We ran r2SCAN+rVV10 on Cu (Fm-3m) (no spin) and found that its ρ is 9.34 g cm⁻³, its cohesive energy Ec is 4.13 eV atom⁻¹ and its DOS(EF) is 0.283 per eV per atom. In experiments on Cu (fcc, Fm-3m), the density is 8.93 g/cm³ and the cohesive energy is 338 kJ/mol.

We ran DFT (r2SCAN) on stannite Cu2CdGeS4 and found that its ρ is 4.62 g cm⁻³, its energy above the lowest-energy combination of other phases is -5 meV atom⁻¹ and its cohesive energy Ec is 3.59 eV atom⁻¹. In the lab, Cu2CdGeS4 (orthorhombic, Pmn21) shows a density of 4.6067 g/cm³ (from X-ray cell).

We ran DFT (r2SCAN) on Ti3Nb13 (Amm2) and found that its ρ is 7.85 g cm⁻³, its energy above the lowest-energy combination of other phases is 23 meV atom⁻¹, its cohesive energy Ec is 6.08 eV atom⁻¹ and its DOS(EF) is 1.50 per eV per atom.

We ran DFT (r2SCAN) on TaPd12In3 (Cmmm) and found that its ρ is 11.86 g cm⁻³, its energy above the lowest-energy combination of other phases is -5 meV atom⁻¹, its cohesive energy Ec is 4.55 eV atom⁻¹ and its DOS(EF) is 0.39 per eV per atom.

We ran DFT (r2SCAN) on La3Ga3Al2SnO14 (P321) and found that its ρ is 5.62 g cm⁻³, its energy above the lowest-energy combination of other phases is 17 meV atom⁻¹ and its cohesive energy Ec is 5.98 eV atom⁻¹.

We ran DFT (r2SCAN) on Sc4Co7Ge6 (Im-3m) and found that its ρ is 7.18 g cm⁻³, its energy above the lowest-energy combination of other phases is -27 meV atom⁻¹, its cohesive energy Ec is 4.80 eV atom⁻¹ and its DOS(EF) is 0.30 per eV per atom.

When BiGeTe3 (R-3) is calculated with r2SCAN+rVV10, the ρ is 6.51 g cm⁻³, the energy above the lowest-energy combination of other phases is -30 meV atom⁻¹ and the cohesive energy Ec is 3.02 eV atom⁻¹.

When Fe8VO4(PO4)7 (P1) is calculated with r2SCAN+U, the ρ is 2.59 g cm⁻³ and the energy above the lowest-energy combination of other phases is 35 meV atom⁻¹.

We ran DFT (r2SCAN) on Zr7VPd16Ga8 (Fm-3m) (no spin) and found that its ρ is 9.43 g cm⁻³, its cohesive energy Ec is 4.84 eV atom⁻¹ and its DOS(EF) is 0.665 per eV per atom.

We ran DFT (r2SCAN) on GaSbO4 (Cmmm) and found that its ρ is 6.56 g cm⁻³, its energy above the lowest-energy combination of other phases is -99 meV atom⁻¹ and its cohesive energy Ec is 4.59 eV atom⁻¹. In experiments on GaSbO4 (tetragonal, P42/mnm), the density is 6.57 g/cm³ (powder, from lattice parameters, X-ray density).

We ran r2SCAN+rVV10 on HfCd7In16Ge8As32 (I-42m) and found that its ρ is 5.63 g cm⁻³, its energy above the lowest-energy combination of other phases is 52 meV atom⁻¹, its cohesive energy Ec is 3.18 eV atom⁻¹ and its DOS(EF) is 0.12 per eV per atom.

When RuSi31 (Cm) is calculated with DFT (r2SCAN), the ρ is 2.51 g cm⁻³, the energy above the lowest-energy combination of other phases is 99 meV atom⁻¹ and the cohesive energy Ec is 4.67 eV atom⁻¹.